{"formula": "(110) tetragonal tungsten disilicide surface", "sg": "I4/mmm, No. 139", "xc": "RPBE", "DFT-RPBE adsorption energy E_ad of molecularly adsorbed CO2 [eV]": -0.07}
{"formula": "BaGe2", "sg": "Pnma", "case": "(001) surface", "xc": "RPBE", "DFT-RPBE adsorption energy E_ad of molecularly adsorbed CO2 [eV]": -0.53}
{"formula": "Ca5Ga2As6", "sg": "Pbam", "case": "(041) surface", "xc": "RPBE", "DFT-RPBE adsorption energy E_ad of molecularly adsorbed CO2 [eV]": -0.89}
{"formula": "(201) tetragonal Ga6Y surface", "sg": "P4/nbm, No. 125", "xc": "RPBE", "DFT-RPBE adsorption energy E_ad of molecularly adsorbed CO2 [eV]": -0.14}
{"formula": "CaNiN", "sg": "P42/mmc", "case": "(001) surface", "xc": "RPBE", "DFT-RPBE adsorption energy E_ad of molecularly adsorbed CO2 [eV]": -0.87}
{"formula": "(010) orthorhombic CoMoTi4 surface", "sg": "Cmmm, No. 65", "xc": "RPBE", "DFT-RPBE adsorption energy E_ad of molecularly adsorbed CO2 [eV]": -3.05}
{"formula": "(010) orthorhombic La5Sb4Te surface", "sg": "Immm, No. 71", "xc": "RPBE", "DFT-RPBE adsorption energy E_ad of molecularly adsorbed CO2 [eV]": -0.63}